{"compound": "bare W(110)", "system": "reaction [S]* + Mo(C6H6)2 → [S]Mo(C6H6)* + C6H6 at a full inhibitor layer of butanethiol (bound by BuSH → C4H9* + S* + ½ H2; 2.7 per nm²), 1.48 nm² cell", "method": "rev-vdW-DF2//r²SCAN+rVV10", "remark": "not checked against measurements; an unconfirmed saddle", "E_TS − E_IS, with the adsorbed state as initial state (IS) [eV]": 2.47}
{"compound": "α-cristobalite SiO₂(101) terminated by 4.9 non-geminal single silanol groups per nm²", "system": "reaction O-Si(nPr)Cl2* + H2O + H2O → O-Si(nPr)Cl(OH)* + HCl + H2O (co-reactant's ligand exchange; following O-H* + Si(nPr)Cl3 → O-Si(nPr)Cl2* + HCl; the grafted Si is bonded to one O of the surface), in-plane supercell area 1.63 nm²", "method": "ωB97M-V//r²SCAN+rVV10", "remark": "r2SCAN+rVV10 missed its lab check on barriers; a higher saddle may lie on the way; a lower path may exist", "surface reaction barrier from the adsorbed reactant, E_act [eV]": 0.86, "ΔE‡ measured from the infinitely separated reactants [eV]": -0.26, "backward barrier from the adsorbed products [eV]": 0.72, "effective energy barrier including the desorption step (largest climb from any state to any later state) [eV]": 0.96}
{"compound": "AlN(0001) with 3/4 ML NH₂ and 1/4 ML NH₃ on the top-layer Al atoms", "system": "reaction N-H* + RuCpEt(CO)2 → N-Ru(C5H5)(CO)2* + C2H6 (RuCpEt(CO)2 = dicarbonyl(cyclopentadienyl)(ethyl)ruthenium), in-plane cell area 1.00 nm²", "method": "r²SCAN+rVV10", "remark": "this method missed its lab check on barriers; a lower path may exist; the polar slab has an unscreened field", "E_TS − E_IS, with the adsorbed state as initial state (IS) [eV]": 2.90, "transition-state level, with the zero of energy at the separated reactants [eV]": 2.24}
{"compound": "Si(100)-(2×1), with one H on each dimer atom", "system": "reaction TiI4 → TiI3* + I* (opening one of the surface's Si-Si bonds), 1.18 nm² cell", "method": "optB88-vdW//r²SCAN+rVV10", "remark": "r2SCAN+rVV10 missed its lab check on barriers", "E_TS − E_IS, with the adsorbed state as initial state (IS) [eV]": 1.43, "transition-state level, with the zero of energy at the separated reactants [eV]": 0.81}
{"compound": "bare Si(001)-2×1 surface with one Ga atom buried just below the reaction site", "system": "reaction AsH3(g) → AsH2* + H* (dissociative adsorption) at the two atoms of one dimer (bare Si and bare Si), in-plane supercell area 2.36 nm²", "method": "HSE06-D3(BJ)//r²SCAN+rVV10", "remark": "r2SCAN+rVV10 missed its lab check on barriers; the adsorbed state is at another site", "surface reaction barrier from the adsorbed reactant, E_act [eV]": 0.69}
{"compound": "borophosphosilicate glass (BPSG) with 3 B and 2 P atoms per 14 Si atoms (Si₂₈B₆P₄O₇₅ cell)", "system": "reaction P-O + H2O → P-OH + H-O of one molecule with one P-O bond, local environment of one typical 1.56 Å bond: 4 O around the attacked P, 1 P and 1 Si around the departing O, with a 151° bond angle at the latter", "method": "rev-vdW-DF2 on r²SCAN+rVV10 geometries", "remark": "barely checked against measurements; the glass is a bond-switching model; other bonds change too; probably about 0.2 eV too low, to judge by coupled cluster on molecules; the highest of 2 saddles; the H passes by way of another atom; includes the molecule's move from another atom, where it may react more easily; a higher saddle may lie on the way", "barrier height from the molecule's lowest-energy configuration adjacent to the bond [eV]": 2.15}
{"compound": "otherwise H-covered Si(001)-2×1, with its top three layers of Ge", "system": "reaction Cl* + H* → HCl(g) (recombinative desorption; both atoms leave one Ge atom) with both atoms from the first of two neighbouring top atoms that aren't dimerised (GeH-Cl and GeH-H), in-plane supercell area 2.36 nm²", "method": "ωB97M-V//r²SCAN+rVV10 with a CCSD(T) cluster correction", "remark": "r2SCAN+rVV10 missed its lab check on barriers", "barrier height [eV]": 2.10, "backward barrier from the adsorbed products [eV]": 0.73}
{"compound": "Ge(111), with one H on each top Ge atom", "system": "reaction Ge-H* + MoO2Cl2 → Ge-MoO2Cl* + HCl (ligand exchange on a hydrogen-ended surface), in-plane supercell area 1.25 nm²", "method": "HSE06-D3(BJ)//r²SCAN+rVV10", "remark": "not checked against measurements", "surface reaction barrier from the adsorbed reactant, E_act [eV]": 1.14, "ΔE‡ measured from the infinitely separated reactants [eV]": 0.62, "backward barrier from the adsorbed products [eV]": 0.56, "effective energy barrier including the desorption step (largest climb from any state to any later state) [eV]": 1.14}
{"compound": "bare TiN(100)", "system": "etch step SF6(g) → 2 F (each on 1 Ti) + SF4 (on 1 Ti), where the SF4 is held only through its F, with no bond from its S to the surface (SF6 breaking its S-F bond), 1.16 nm² cell", "method": "r²SCAN+rVV10", "remark": "not checked against measurements; no saddle was found", "activation barrier from the start of the path [eV]": 0.00}
{"compound": "hydroxylated monoclinic HfO₂(1̄11) bearing 2.3 μ1-OH, 2.3 bridging OH and 2.3 H₂O per nm²", "system": "etch step *Hf + *OH + HBr(g) → *Hf-Br + H2O(g) (HBr turning OH into H2O), 1.31 nm² slab cell", "method": "r²SCAN+rVV10", "remark": "not checked against measurements; no saddle was found", "activation barrier from the start of the path [eV]": 0.00, "overall activation barrier including product desorption (maximum energy increase from any state to a subsequent one) [eV]": 1.17}
{"compound": "a-Si₃N₄ with 4.3 NH₂/nm² and 4.3 NH/nm²", "system": "reaction [C11H19O2]* + MoCl5 → Cl* + [C11H19O2]MoCl4 at a full inhibitor layer of 2,2,6,6-tetramethyl-3,5-heptanedione (enol) (bound by Hthd + NH2* → C11H19O2* + NH3; 1.7 per nm²), less one molecule per cell,, in-plane cell area 1.16 nm²", "method": "r²SCAN+rVV10", "remark": "not checked against measurements; a higher saddle may lie on the way; from a constrained structure, not a true saddle; its edge-sharing tetrahedra may be unusually reactive; one patch of a glass that a learned potential made; the adsorbed precursor is ionized, so this holds only at about one per cell; the reference layer relaxed to a lower form; the slab has a lower form", "E_TS − E_IS, with the adsorbed state as initial state (IS) [eV]": 3.65}
{"compound": "amorphous Hf2Si2O5N2", "system": "reaction Si-N + H2O → Si-OH + H-N of one molecule with one Si-N bond, at one 1.69 Å bond picked for a low transition state, with the attacked Si bonded to 3 O and 1 N, and the leaving N to 1 Si and 3 Hf at angles of 95°, 97° and 138° to the bond", "method": "r²SCAN on r²SCAN+rVV10 geometries", "remark": "barely checked against measurements; a learned potential made the glass; other bonds change too; probably about 0.2 eV too low, to judge by coupled cluster on molecules; the search is unsure in glasses with a metal; includes the molecule's move from another atom, where it may react more easily; the attacked bond doesn't fully break", "barrier height from the molecule's lowest-energy configuration adjacent to the bond [eV]": 0.82}